Computed values

CSe2 [P4_2/mnm] | optB88-vdW (remark: doubtful) | electron effective mass: 1.17 m₀
CdAu2SiS3Se [Cm] | PBEsol | electron effective mass: 0.64 m₀
SnCaSr4S6 [C2/m] | EV93 (remark: doubtful) | electron effective mass: 0.50 m₀
ZrTiO4 [Pmmm], +1.2% uniaxial strain along [010] | PBEsol (remark: doubtful) | electron effective mass: 1.00 m₀